First-principles data

aluminum nitride, +1.5% (0001) biaxial strain, out-of-plane dimension fixed by GGA-PBE => low-frequency dielectric constant 9.1; vs observed: unstrained AlN (hexagonal, P63mc): static permittivity = 9.1